| formula | symmetry | functional | shifted charge neutrality level (CNL) above the VBM [eV] |
|---|---|---|---|
| Cd5SeS4 | I-4 | derived from HSE06 and from an estimate of the branch point (r²SCAN) | 1.722 |
| chalcopyrite zinc silicon diarsenide | - | derived from HSE06 and from an estimate of the branch point (r²SCAN+rVV10) | 0.334 |